crystal, system, method, remark, result
t-phase Hf₀.₅Zr₀.₅O₂ (space group P42/nmc) with 25 cation% Ge, "relaxed lattice parameters and positions (zero stress), one Hf₁₂Zr₁₂Ge₈O₆₄ SQS, no configurational averaging", DFT-PBEsol, "the same calculation in r2SCAN+rVV10 missed its lab check; the tetragonal cell is distorted, and is tetragonal only on average; the cell is held, and may deform if free", "mean static dielectric constant at fixed strain 30.8; minimum principal static dielectric constant (clamped, constant strain) 18.6; intermediate principal component of the static permittivity tensor (clamped) 32.1; maximum principal value of the clamped static dielectric tensor (constant strain) 41.9"
monoclinic (P21/c) ZrO2 with Te on 3.12% of the cation sites, "stress-free, one quasi-random Zr31TeO64 cell", DFT-r2SCAN, -, "mean static dielectric constant at fixed strain 20.6; minimum principal static dielectric constant (clamped, constant strain) 17.2; intermediate principal component of the static permittivity tensor (clamped) 21.8; maximum principal value of the clamped static dielectric tensor (constant strain) 23.0"
Ruddlesden-Popper Sr3Ti2O7, "(001) film at +3% biaxial strain, space group Cmc21, the ideal Ruddlesden-Popper cell's axes a ≤ b, single domain at 0 K and fixed strain", DFT-PBEsol, "the same calculation in r2SCAN+rVV10 missed its lab check; the cell is polar, so this may be a frozen ferroelectric's response", avg. static dielectric constant κ 42.1; static relative permittivity along the film normal 22.1; static εr (E ∥ a) 52.1; static permittivity in the b direction 52.1; static dielectric constant along c 22.1
O-deficient t-Hf₀.₅Zr₀.₅O₂ (P42/nmc) with 3.12% of O sites vacant and uncompensated, "film constrained in plane to the (111) net of the polar phase, biaxially strained by 0%, own lowest-energy orientation, alloy modeled by one Hf₁₆Zr₁₆O₆₂ SQS", DFT-PBEsol, the same calculation in r2SCAN+rVV10 missed its lab check, "mean static dielectric constant at fixed strain 64.3; static κ normal to the film at fixed strain, fourfold axis about 55° off the film normal 70.0; minimum principal static dielectric constant (clamped, constant strain) 19.2; intermediate principal component of the static permittivity tensor (clamped) 75.1; maximum principal value of the clamped static dielectric tensor (constant strain) 98.6"